| Crystal | Symmetry | System | Method | Result |
|---|---|---|---|---|
| AgMgBa | I4/mmm | - | DFT-PBEsol | cell volume per atom 30 Å^3/atom |
| orthorhombic NbCaO3 | - | (001) slab, 8.2 Å thick film | BLYP | density of states N(E) averaged over approximately E_F ± 0.2 eV 0.357 states/eV per atom |
| trinickel silicide | I4/mmm | V_Ni (q = 0) defect (site 1 of 3), 32-atom supercell | r2SCAN+rVV10 | density of states N(E) averaged over approximately E_F ± 0.4 eV 0.882 states/eV per atom |
| SiGe3C4 | Cm | neutral Ge-on-C antisite (site 2 of 4), 32-atom cell, from the pure elements | DFT-PBEsol | formation energy E_f 3.7 eV |
| Pt2Pd2Fe | Cm | - | DFT-PBEsol | theoretical bandgap 0.0 eV |
| alpha-BiLi | - | (110) slab, 11.8 Å thick film | optB86b-vdW | density of states N(E) averaged over approximately E_F ± 0.2 eV 0.393 states/eV per atom |
| ordered Sn0.5Ge0.1875Si0.3125 | Pm | Ga_Sn defect (site 2 of 8), 1 out of 16 | DFT-PBEsol | density of states N(E) averaged over approximately E_F ± 0.4 eV 0.145 states/eV per atom |
| AuPdBa4 | C2/c | (001) slab, 6.4 Å thick film | HISS | vacuum work function 2.3 eV |